First-principles data

With PBEsol, we obtain for a neutral V-on-Sr antisite in SrAgVO4 in P21/m (28-atom cell, from the pure elements) an E_form of 3.91 eV.
Calculations on Y substituting for Ba in Ba2NbIrO6 in Fm-3m (on 1 of 6 sublattice sites) with PBEsol yield a substitutional energy of 1.20 eV.